Computed values

hybrid DFT (HSE06) run on Ba2H5Ir (No. 107) finished: calculated bandgap = 0.78 eV